Task: estimate the LDA result for TiFeSn [F-43m].
Answer: calculated band gap 0.00 eV

Q: What does HSE03 give for rhombohedral AlScBi2O6 [R3] (1 + 1 superlattice)?
A: The calculated band gap is 3.86 eV.

Q: What does LDA give for a sheet of Ga2TeSe (two layers, parallel, Te over Ga)?
A: The calculated band gap is 0.87 eV.

Q: What does WC give for TiVO4 [Pnc2]?
A: The calculated band gap is 0.00 eV.

Task: estimate the revPBE result for TaNbCN [Pm].
Answer: calculated band gap 0.00 eV

Q: What does SCAN give for a two-dimensional crystal of CdCl2 (two layers, turned 180°, Cl over Cl)?
A: The calculated band gap is 4.39 eV.

Task: estimate the RPBE result for triclinic NbTaY2O8 [P-1] (2 + 2 superlattice).
Answer: calculated band gap 3.51 eV

Q: What does GGA-PBE give for anatase-type SnO2?
A: The calculated band gap is 1.38 eV.
Measurements on SnO2 (phase not stated) find a band gap of 3.5 eV (approximate value, undoped n-type).

Q: What does GGA-PBEsol give for hexagonal GaV2P [P6_3/mmc]?
A: The calculated band gap is 0.00 eV.

Q: What does HSE06@PBE give for monoclinic Ge4S2TeSe [Pm] (3 + 3 superlattice)?
A: The calculated band gap is 1.12 eV.

Q: What does HSE give for rhombohedral ZnHgSeTe [R3m]?
A: The calculated band gap is 0.64 eV.

Task: estimate the HSE result for tetragonal ordered InP0.5Sb0.5 [P-4m2].
Answer: calculated band gap 0.28 eV

Task: estimate the HSE result for BaSrTiSnO6 [P4/mmm] (2 + 2 superlattice).
Answer: calculated band gap 3.15 eV

Task: estimate the rVV10 result for orthorhombic Mo2Ta [Fmmm].
Answer: calculated band gap 0.00 eV

Q: What does HSE give for orthorhombic Hf2LaKO6 [Pmm2]?
A: The calculated band gap is 5.15 eV.

Q: What does HSE03 give for triclinic NbTaSc2O8 [P-1] (2 + 2 superlattice)?
A: The calculated band gap is 5.16 eV.